TaMo2B2 (P4/mbm), Al substituting for B (Al_B), substitution level 1/12; revTPSS; density of states within about 0.4 eV of the Fermi level 0.438 states/eV per atom
six-layer hexagonal barium ruthenate, Sb substituting for Ru (Sb_Ru) (site 2 of 2), substitution level 1/6; HSE06 hybrid DFT; density of states within about 0.4 eV of the Fermi level 0.364 states/eV per atom
InGaNAs (Cm); r2SCAN+rVV10; density of states within about 0.4 eV of the Fermi level 0.109 states/eV per atom
MgAg3Zn3 (P63/m); HSE12; density of states within about 0.4 eV of the Fermi level 0.207 states/eV per atom
Sc2CrPt9 (P4/mmm), neutral interstitial B atom (B_i), supercell of 24 atoms; r2SCAN meta-GGA; density of states within about 0.4 eV of the Fermi level 0.658 states/eV per atom; spin polarisation near the Fermi level 32.87 %; net spin moment of the cell 6.239 μB; largest spin moment on one atom 3.461 μB
Ni6Cu4Sn3Bi (Cm); DFT (PBEsol); density of states within about 0.4 eV of the Fermi level 0.554 states/eV per atom
SrLaTi2O6 (I-42m), neutral La antisite on the Ti site (La_Ti), supercell of 40 atoms; AM05; density of states within about 0.4 eV of the Fermi level 0.232 states/eV per atom
Sc2Ir3Ga (P-3m1), Zn substituting for Ga (Zn_Ga), substitution level 1/6; DFT (PBEsol); density of states within about 0.4 eV of the Fermi level 0.214 states/eV per atom
Ba3Pt7B2 (C2/m), neutral Pt vacancy (V_Pt) (13-fold site), supercell of 36 atoms; EV93; density of states within about 0.4 eV of the Fermi level 0.305 states/eV per atom
Ti8N4O (P-4m2), neutral N self-interstitial (N_i), supercell of 26 atoms; DFT-LDA; density of states within about 0.4 eV of the Fermi level 0.569 states/eV per atom
ordered In0.75Ga0.25P (Pm-3m); optB88-vdW; density of states within about 0.4 eV of the Fermi level 0.517 states/eV per atom
SrYSb (I4/mmm), P substituting for Sb (P_Sb), x_P = 25%; WC; density of states within about 0.4 eV of the Fermi level 1.009 states/eV per atom
LaY2In9 (P4/mmm); HSE12; density of states within about 0.4 eV of the Fermi level 0.351 states/eV per atom
Y2Cu2P3 (P-1), neutral P antisite on the Cu site (P_Cu) (site 2 of 2), supercell of 28 atoms; DFT (PBEsol); density of states within about 0.4 eV of the Fermi level 0.251 states/eV per atom
TaCo4Al3 (I4/mmm), Ga substituting for Al (Ga_Al) (site 2 of 2), substitution level 1/12; r2SCAN meta-GGA; density of states within about 0.4 eV of the Fermi level 0.339 states/eV per atom; spin polarisation near the Fermi level 37.23 %; net spin moment of the cell 9.37 μB; largest spin moment on one atom 0.782 μB
Ti4MnSe8 (I-4m2); HSE06 hybrid DFT; density of states within about 0.4 eV of the Fermi level 0.208 states/eV per atom; spin polarisation near the Fermi level 94.60 %; largest spin moment on one atom 4.320 μB